## gaseous Rh(thd)(CO)2, name: dicarbonyl(2,2,6,6-tetramethyl-3,5-heptanedionato)rhodium
ωB97X-D3(BJ) results
Rh–O distance (center to ligand): 2.027 angstrom
Rh–C distance (center to ligand): 1.860 angstrom
angle subtended at Rh by two C atoms: 91 degrees
smallest C–Rh–O bond angle: 89 degrees
widest C–Rh–O angle: 179 degrees
angle subtended at Rh by two O atoms: 89 degrees

## gaseous Rh(hfac)(CO)2, name: dicarbonyl(hexafluoroacetylacetonato)rhodium
ωB97X-D3(BJ) results
Rh–O distance (center to ligand): 2.048 angstrom
Rh–C distance (center to ligand): 1.864 angstrom
angle subtended at Rh by two C atoms: 91 degrees
smallest C–Rh–O bond angle: 90 degrees
widest C–Rh–O angle: 179 degrees
angle subtended at Rh by two O atoms: 89 degrees

## the transition state of the gas-phase silylation Rh(C2H4)2(acac) + Si2H6 → Rh(C2H4)2(SiH3) + SiH3OC(CH3)(CHC(CH3)(O)), singlet path, step 1 of 2; acac: acetylacetonate
ωB97X-D3(BJ) results
r_Rh–O (bond cleaved in the reaction): 2.04 angstrom
Mayer bond order (MBO) of the Rh–O bond cleaved during the reaction: 0.70
d(Si–Si) of the breaking bond: 2.41 angstrom
Si–Si Mayer bond order (breaking bond): 0.82
Rh–Si distance (bond formed in the reaction): 2.70 angstrom
Mayer bond index of the Rh-Si bond that the reaction creates: 0.32

## product complex of the gas-phase protolysis Rh(acac)(cod) + HI → Rh(cod)I + Hacac, singlet; Hacac: acetylacetone (enol), acac: acetylacetonate, cod: 1,5-cyclooctadiene
ωB97X-D3(BJ) results
r_Rh–O (bond cleaved in the reaction): 2.14 angstrom
Mayer bond order (MBO) of the Rh–O bond cleaved during the reaction: 0.17
r_H–I (bond cleaved in the reaction): 4.25 angstrom
Mayer bond order (MBO) of the H–I bond cleaved during the reaction: 0.00
Rh–I distance (bond formed in the reaction): 2.63 angstrom
Mayer bond index of the Rh-I bond that the reaction creates: 0.78

## gaseous Rh(tfac)3, tfac: trifluoroacetylacetonato
PBE0-D3(BJ) results
distance from the central Rh to the ligand O atom: 1.988 angstrom
intrinsic atomic orbital partial charge on the central rhodium: 1.24 e
QTAIM atomic charge q(Rh) at the central atom: 1.54 e

## transition state of the gas-phase ligand exchange Rh(hfac)(CO)2 + AlH3 → RhH(CO)2 + AlH2(hfac), singlet path, step 2 of 2; hfac: hexafluoroacetylacetonate
ωB97X-D3(BJ) results
r_Rh–O (bond cleaved in the reaction): 2.09 angstrom
Mayer bond order (MBO) of the Rh–O bond cleaved during the reaction: 0.17
r_Al–H (bond cleaved in the reaction): 1.82 angstrom
Mayer bond order (MBO) of the Al–H bond cleaved during the reaction: 0.35
Rh–H distance (bond formed in the reaction): 1.66 angstrom
Mayer bond index of the Rh-H bond that the reaction creates: 0.56

## gaseous Rh(thd)(CO)2⁺, doublet, cation of: dicarbonyl(2,2,6,6-tetramethyl-3,5-heptanedionato)rhodium
ωB97X-D3(BJ) results
Rh–O distance (center to ligand): 1.964 angstrom
Rh–C distance (center to ligand): 1.983 angstrom
angle subtended at Rh by two C atoms: 95 degrees
smallest C–Rh–O bond angle: 86 degrees
widest C–Rh–O angle: 179 degrees
angle subtended at Rh by two O atoms: 92 degrees

## product complex of the gas-phase ligand exchange Rh(acac)(cod) + BH3 → RhH(cod) + BH2OC(CH3)(CHC(CH3)(O)), singlet; acac: acetylacetonate, cod: 1,5-cyclooctadiene
ωB97X-D3(BJ) results
r_Rh–O (bond cleaved in the reaction): 2.79 angstrom
Mayer bond order (MBO) of the Rh–O bond cleaved during the reaction: 0.00
r_B–H (bond cleaved in the reaction): 2.99 angstrom
Mayer bond order (MBO) of the B–H bond cleaved during the reaction: 0.00
Rh–H distance (bond formed in the reaction): 1.55 angstrom
Mayer bond index of the Rh-H bond that the reaction creates: 0.82

## product complex of the gas-phase ligand exchange Rh(acac)(cod) + Si2H6 → RhH(cod) + CH3C(O)CHC(CH3)OSiH2SiH3, singlet; acac: acetylacetonate, cod: 1,5-cyclooctadiene
ωB97X-D3(BJ) results
r_Rh–O (bond cleaved in the reaction): 3.29 angstrom
Mayer bond order (MBO) of the Rh–O bond cleaved during the reaction: 0.00
r_Si–H (bond cleaved in the reaction): 1.90 angstrom
Mayer bond order (MBO) of the Si–H bond cleaved during the reaction: 0.33
Rh–H distance (bond formed in the reaction): 1.59 angstrom
Mayer bond index of the Rh-H bond that the reaction creates: 0.62

## transition state of the gas-phase protolysis Rh(acac)(cod) + HCOOH → Rh(HCOO)(cod) + Hacac, singlet path; Hacac: acetylacetone (enol), acac: acetylacetonate, cod: 1,5-cyclooctadiene
ωB97X-D3(BJ) results
Rh···O separation in the bond undergoing cleavage: 2.10 angstrom
Rh-O Mayer bond order (breaking bond): 0.32
H···O separation in the bond undergoing cleavage: 1.20 angstrom
H-O Mayer bond order (breaking bond): 0.54
length of the developing rhodium–oxygen bond: 2.11 angstrom
Mayer bond order (MBO) of the Rh–O bond being formed: 0.32

## gas-phase oxygen atom transfer (OAT) reaction of RhCl(PF3) with N2O forming RhOCl(PF3) and N2
ωB97X-D3(BJ) results
length of the newly formed Rh–O bond in the first product: 1.73 angstrom
Mayer bond order (MBO) of the newly formed Rh–O bond in the first product: 1.58
charge on Rh in the first product from Hirshfeld population analysis: 0.38 e

## gaseous RhO3⁻, triplet, anion of: rhodium trioxide
ωB97X-D3(BJ) results
Rh–O distance (center to ligand): 1.719 angstrom
angle subtended at Rh by two O atoms: 120 degrees